{"compound": "La2CoRhO6", "space_group": "R-3", "method": "PBEsol+DMFT", "calculated band gap [eV]": 2.2}
{"compound": "BaNiGe2", "space_group": "R-3m", "system": "(11-20) face, 8.1 Å film", "method": "v2-sregTM", "work function [eV]": 3.1}
{"compound": "V2Fe", "space_group": "P-3m1", "method": "r2SCAN meta-GGA", "lattice constant a [Å]": 4.072, "lattice constant c [Å]": 4.977, "density [g/cm³]": 7.329, "mean distance to the nearest neighbour [Å]": 2.468, "shortest distance between two atoms [Å]": 2.459}
{"compound": "FePt2Ni8", "space_group": "C2/m", "system": "(100) surface, 18.5 Å film", "method": "DFT (PBEsol)", "net magnetic moment [μB/atom]": 0.8}